Within transition-state theory on r2SCAN+rVV10 with PBEsol's prefactor, a single Ru adatom on one layer of pseudomorphic Co on Ru(0001) (remark: not checked against measurements; a lower site may have been missed; the adatom is metastable, as it's lower once it enters or rearranges the surface; it's partly embedded in the top layer; functionals disagree on its spin; the added element's arrangement is assumed; the prefactor is assumed, and may be tenfold off) is found to have a per-path rate constant for adatom exchange with a surface atom at 25 °C of 55 s⁻¹, a per-path rate constant for adatom exchange with a surface atom at 100 °C of 9100 s⁻¹, a per-path rate constant for adatom exchange with a surface atom at 250 °C of 3.1e+06 s⁻¹ and a per-path rate constant for adatom exchange with a surface atom at 400 °C of 7.7e+07 s⁻¹. the W_Si defect in the topmost plane of the Si-terminated (011) surface of IrSi (lattice constants ordered b < a < c) was studied in r2SCAN+rVV10 on rescaled rev-vdW-DF2 geometries (remark: the same calculation in rev-vdW-DF2 missed its lab check on pure metals; reference state: a whole plane shifted sideways, so it may depend on the slab's size), where its energy change on moving the impurity to this site from an equivalent site 4.5 Å below the surface equals 0.91 eV. an intermediate along the protonolysis pathway NbI5(g) + N2H4(g) → Nb(NH2NH)I4(g) + HI(g) (total spin 0, its only reacting bonds being the reactant-side H-N and the product-side Nb-N) was studied in PW6B95-D3(BJ)//ωB97X-D3(BJ) (remark: not checked against measurements), where its enthalpy change from the free reactants at 298 K equals -67.2 kJ mol⁻¹. Within r2SCAN+rVV10, the band of the antisymmetric deformation of CH3 bonded to N (the higher in wavenumber of 2 such; one mode per cell) at the reacting site after the step Si-H* + Hf(NEtMe)4 → Si-NEtMe* + HfH(NEtMe)3 on Si(100)-(2×1), with one H on each dimer atom (1.2 nm² cell) (remark: the product may have lower forms) is found to have a harmonic frequency of 1502 cm-1 and a harmonic frequency of the deuterated isotopologue (D replacing H) of 1077 cm-1. Cu self-diffusion along the Σ27 (115)[1-10] symmetric tilt grain boundary in fcc Cu was studied in RPBE (remark: the same calculation in r2SCAN missed its lab check), where its activation enthalpy of diffusion in the [1-10] direction, including any defect formation enthalpy equals 1.05 eV and its activation enthalpy of diffusion in the [55-2] direction, including any defect formation enthalpy equals 1.31 eV. Within HSE06//r2SCAN+rVV10, the reaction H2O(g) → O(surface) + H2(g) on Si0.5Ge0.5(100)-(2×1) precovered with 1 ML H (one per dimer atom), after adsorptive uptake of 1.6 O/nm² (1.23 nm² surface cell) (remark: r2SCAN+rVV10 missed its lab check on metals; a rebuilt layer, which a real surface needn't reach; one random arrangement of the alloy) is found to have a mean ΔE_rxn from zero up to this coverage of -0.87 eV. A vacancy–aluminum defect pair (Va_O–Al_Si) in low quartz (silicon(IV) oxide) (charge 0, spin 1/2, about C1 symmetry, nucleus: O with 2 Si at 1.61 to 1.63 Å, 1.61 Å from the atom with the most spin) was studied in HSE06 hybrid DFT (remark: this charge is never the stable one), where its isotropic ¹⁷O HFCC equals -65.5 MHz, its anisotropic ¹⁷O hyperfine coupling constant b (A∥ = a + 2b) equals -5.96 MHz, its ¹⁷O nuclear quadrupole coupling e²Qq/h equals -5.74 MHz, its η_EFG equals 0.26, its integrated spin magnetization in the atom's Voronoi volume equals 0.042 electrons and its l = 0 projected spin population in the atom's PAW sphere equals 0.007 electrons. Within rev-vdW-DF2//r2SCAN+rVV10, Zr(NEtMe)4 adsorbed on amorphous InGaZnO4 with 6.9 OH per nm² (coverage 0.43 per nm², reacted: ZrC12H33N4 (with H from the surface, on Ga and O)) (remark: not checked against measurements; one small patch, and a learned potential made the glass; the surface is metastable, as it has a lower form; other products may be lower) is found to have a reactive adsorption energy E_ads vs. gas-phase adsorbate (more negative = stronger binding) of -3.35 eV. An O atom (bonded to 1 In and 3 Ga at 1.86 to 2.28 Å) in amorphous InGaO_x (In/Ga = 1/2) (sample 1, generated by quenching, no defect introduced) was studied in r2SCAN with semicore states (remark: such values missed their lab check; a learned potential made the glass), where its ¹⁷O NMR quadrupolar coupling parameter C_Q equals -3.77 MHz. Within HISS, complex of one oxygen vacancy and 2 fluorine atoms near the a-HfO2/a-In3GaZn2O8 interface (0.0 Å deep in a-HfO2, measured from interface 2) (remark: one site in one model; includes a wider rearrangement of the stack; a lower structure may be missing; not checked against measurements) is found to have an E_reaction (passivation, F2 reservoir) at E_F = E_midgap of amorphous In3GaZn2O8, negative for exothermic of -5.07 eV and a passivation reaction energy (negative if exothermic) from 2 HF, releasing H2, Fermi level at mid-gap of amorphous In3GaZn2O8 of 1.01 eV. the elementary step CH3C(CH3)NCCHN* → CH3C(CH2)NCCHN* + H* at the Al/Co-terminated (110) surface of CoAl was studied in RPBE//rev-vdW-DF2, where its forward activation barrier from the adsorbed reactant equals 1.17 eV. gaseous PdH⁺ (singlet, cation of: palladium monohydride) was studied in ωB97X-D3(BJ), where its zero-point energy equals 0.149 eV and its harmonic vibrational frequency equals 2402 cm-1. the reaction SiO* → O* + Si* on Al-terminated Al3Ti(110) was studied in r2SCAN+rVV10//rev-vdW-DF2 (remark: not checked against measurements), where its reaction energy at infinite separation of the adsorbed species equals -1.00 eV. 1T-SnS2 monolayer, free-standing, with one top-side S point vacancy and one Au atom was studied in RPBE on r2SCAN+rVV10 geometries (remark: not checked against measurements), where its through-layer migration barrier for an atom landing on the upper face, relative to its landing site equals 1.69 eV and its E_a for penetration of the sheet from below, from the landing site equals 1.41 eV. copper cluster (6 atoms) on α-phase Al2O3(0001) (fluorinated, 15.3 μ-F per nm²) (most stable configuration found, no reaction with the surface) was studied in r2SCAN+rVV10 (remark: this method missed its lab check), where its cluster binding energy per atom vs. separated adatoms on the surface (positive = bound) equals 2.02 eV, its energy per metal atom referenced to the bulk phase of the metal equals 1.97 eV, its E_b/n relative to isolated gas-phase atoms (positive = bound) equals 2.17 eV, its energy to split into supported clusters of 4 and 2 atoms equals 3.03 eV and its energy to split into supported clusters of 3 and 3 atoms equals 3.97 eV. A top Hf atom (originally bonded to 6 F) carrying 2 HCOO (the surface has 2 F fewer) on (100) surface of HfF4 (1.52 nm² surface cell) was studied in r2SCAN+rVV10, where its Hf Bader charge equals 2.89 e, its total Bader charge on the ligands equals -1.32 e, its displacement of the Hf atom away from the surface equals 0.01 Å, its minimum Hf-surface bond length equals 2.05 Å and its number of surface bonds retained by the Hf atom equals 5.